DFT results

Al on Si's site next to Mg on Si's site in 4H-SiC (P63mc) (4H polytype, charge 0, spin 3/2, on the hexagonal site of Si and the quasi-cubic site of Si, about Cs symmetry, nucleus: Mg with 4 C at 2.10 to 2.13 Å, part of the defect, 2.1 Å from the atom with the most spin) was studied in r2SCAN on HSE06 geometries, where its quadrupole coupling eQVzz/h of ²⁵Mg equals 1.32 MHz and its net spin on the atom (in its Voronoi cell) equals 0.148 electrons. Mg substituting for In paired with the F interstitial (Mg_In–Fᵢ) in c-indium(III) oxide (charge -1, spin 1/2, on the In site with 6 O at a mean 2.18 Å, about C1 symmetry, nucleus: Mg with 6 O at 2.01 to 2.20 Å, part of the defect, 2.01 Å from the atom with the most spin) was studied in DD-PBE0 on HSE06 geometries (remark: a lower, rearranged state exists), where its quadrupole coupling eQVzz/h of ²⁵Mg equals -7.77 MHz and its net spin on the atom (in its Voronoi cell) equals -0.004 electrons.